DFT results

According to r2SCAN meta-GGA, Fe7PdB4 (space group Amm2) (widely separated impurity pair) has a shortest distance between the two Pd atoms of 4.284 Å.
According to DFT-LDA, La3Rh2NiSn3 (space group P-62m) has a density of states within about 0.2 eV of the Fermi level of 0.600 states/eV per atom.
According to HSE06 hybrid DFT, a (11-20) slab of GaAl3As2Sb2 (space group P3m1) (10.4 Å thick film) has a mean distance to the nearest neighbour of 2.494 Å, a distance between the film's outermost nuclei of 9.170 Å and a shortest distance between two atoms of 2.403 Å.
At the rVV10 level, a neutral Bi interstitial in InBi2Te4 (space group R-3m) (28-atom cell, from the pure elements) shows a defect formation energy of 1.18 eV.
According to MACE-MPA-0 (machine-learned potential), the point defect Ni_Pd (next to 4 Hf and 8 Pd) in ScHfPd6 (space group P4/mmm) (1-in-24 replacement) has a substitution energy of 0.62 eV.
According to rSCAN, a (001) slab of CaMgS2 (space group Cmcm) (10.9 Å thick film) has an electron affinity of 1.77 eV.
At the HSE06+D3(BJ) level, the point defect As_Se (site 5 of 6) in Sn2SSe3 (space group P1) (1-in-12 replacement) (remark: doubtful) shows a theoretical widest gap near the Fermi level of 0.667 eV.
According to rev-vdW-DF2, a (010) slab of TaRhGe (space group Pnma) (5.7 Å thick film) has a work function of 4.93 eV.